At the rSCAN level, cubic IrSi2 (Fm-3m) shows an electronic DOS in a window of about ±0.2 eV centered on the Fermi energy of 0.327 states/eV per atom and an average vF of 8.577 10⁵ m/s.